According to HISS, oxygen-vacancy–selenium complex near the amorphous SiO₂/amorphous InGaZnO₄ interface (model no. 2) (0.5 Å into the a-InGaZnO₄ from interface 1) (remark: one site in one model; includes a wider rearrangement of the stack; a lower structure may be missing; not checked against measurements) has a binding energy of Se relative to a free Se atom (positive if bound), charge state +2 before and after binding of 1.93 eV, a detachment energy of selenium as a free atom when the Fermi level lies at the valence band edge of amorphous InGaZnO₄ of 1.93 eV and an energy released on binding a free Se atom, with the Fermi level at mid-gap of amorphous InGaZnO₄ of 1.93 eV.

According to HSE06 hybrid DFT, V_O with added Se near the a-Al₂O₃/a-InGaZnO₄ interface (0.6 Å into the a-Al₂O₃ from interface 1) (remark: one site in one model; includes a wider rearrangement of the stack; not checked against measurements) has a binding energy of Se relative to a free Se atom (positive if bound), charge state 0 before and after binding of 4.12 eV.